According to PET-MAD-S 1.6 (machine-learned potential), GaIn3NSb3 (Amm2) has a mean atomic volume of 27.8 Å3/atom. According to PET-OMAD-S (machine-learned potential), NbTaO5 (I4mm) has a mean atomic volume of 18.8 Å3/atom.